Within r2SCAN, Pb2Sn2SeTe3 (space group Cmmm) is found to have a cell volume per atom of 32.4 Å³/atom.